We ran HSE06 on the (10-10) surface of NiAgCu4 (space group P-3m1) (6.7 Å film) (remark: doubtful: it includes the strain energy of another functional's geometry) and found that its surface energy γ is 1.2 J m-2.
We ran BEEF-vdW on the (110) surface of Zr6C3O2 (space group C2/m) (4.7 Å film) and found that its vacuum work function is 3.5 eV.
We ran r²SCAN on Ru_Ti in ordered Zr0.5Ti0.5Se2 (space group No. 10) (1 in 4) and found that its mean density of states in a window of roughly ±0.4 eV centred on E_F is 0.297 states/eV per atom, its spin polarisation of the electronic states near the Fermi level is -22.93 %, its M_tot per cell is 1.31 μ_B and its largest atomic spin magnetic moment is 0.873 μ_B.
We ran mBJ on O substituting for N (site 2 of 4) in Ga2Al5N7 (space group Imm2) (14.3% O) (remark: doubtful: the cells may differ in a second way, such as a distortion that only some of them made, so their differences needn't come from the stated change) and found that its calculated max. energy gap near E_F is 3.196 eV and its calculated energy gap between occupied and unoccupied states is 0.000 eV.
We ran HSE06 on neutral P_i in B8 AlP (48-atom cell) and found that its mean density of states in a window of roughly ±0.4 eV centred on E_F is 0.102 states/eV per atom.
We ran GGA-PBEsol on NbRuRhAl (space group No. 99) and found that its average volume per atom is 14 A^3/atom.
When a neutral Te interstitial in TeBr4 (space group P-1) (30-atom cell, Br-rich) is calculated with LDA (remark: doubtful: it includes the strain energy of another functional's geometry), the ΔE_f is 4.2 eV.
We ran r²SCAN on C substituting for O in Sc5O2 (space group C2/c) (12.5% C) and found that its mean density of states in a window of roughly ±0.4 eV centred on E_F is 1.000 states/eV per atom.